First-principles data

Crystal & Symmetry & Functional & Remark & Excess enthalpy over a mechanical mixture of P-3m1 SiS$_2$ and P-3m1 HfS$_2$ [meV atom⁻¹] \\
\hline
HfSi2S6 & P-31m & HSE06+D3(BJ) & doubtful: it includes the strain energy of another functional's geometry & 100.2 \\